{"formula": "Ca2NiRhSi2", "sg": "P-4m2", "xc": "DFT-r2SCAN", "ω_p [eV]": 3.82, "root-mean-square Fermi velocity [×10⁵ m/s]": 4.29, "interconnect figure of merit ρλ [×10⁻¹⁶ Ω m²]": 15.4, "minimum plasma frequency [eV]": 3.09, "ω_p,max [eV]": 4.13, "resistivity scaling figure of merit ρλ for the best axis [×10⁻¹⁶ Ω m²]": 12.9}
{"formula": "La2Pd2Au", "sg": "P4/mbm", "xc": "DFT-r2SCAN", "interband contribution to ε_2 at 3 eV": 9.3, "interband contribution to ε_2 at 5 eV": 8.0}
{"formula": "InGa2Te4", "sg": "I-42m", "xc": "r²SCAN+rVV10", "reflectivity for light of wavelength 450 nm [%]": 38, "reflectivity for light of wavelength 550 nm [%]": 33, "reflectivity for light of wavelength 633 nm [%]": 27, "reflectivity for light of wavelength 650 nm [%]": 26}
{"formula": "LaYCu2O2Se2", "sg": "No. 99", "xc": "DFT-r2SCAN", "principal EFG component V_zz at the La site [×10²¹ V/m²]": 4.43, "(V_xx − V_yy)/V_zz at the La site": 0.00, "unsigned quadrupole coupling constant (QCC) of La [MHz]": 22.1, "frequency of the uppermost La NQR line [MHz]": 4.73, "principal EFG component V_zz at the Y site [×10²¹ V/m²]": 9.44, "(V_xx − V_yy)/V_zz at the Y site": 0.00}
{"formula": "Ca3GeSi2O9", "sg": "P-1", "xc": "DFT-r2SCAN", "C44 [GPa]": 63.7, "C55 [GPa]": 26.7, "C66 [GPa]": 41.3, "C14 [GPa]": 3.5, "C15 [GPa]": 6.9, "C16 [GPa]": 1.9}
{"formula": "LaAu3Ga7", "sg": "No. 167", "xc": "DFT-r2SCAN", "volume-normalized absorption cross section of a small nanosphere in water (400–700 nm) [μm²/μm³]": 10, "volume-normalized absorption cross section of a small nanosphere in water (700–1350 nm) [μm²/μm³]": 2.7}
{"formula": "Li2InRhO4", "sg": "No. 10", "xc": "DFT-r2SCAN", "E_form [eV atom⁻¹]": -1.66}
{"formula": "V6Ga2P", "sg": "No. 189", "xc": "DFT-r2SCAN", "distance between the nearest vanadium and phosphorus atoms [Å]": 2.33, "distance between the nearest vanadium and gallium atoms [Å]": 2.57}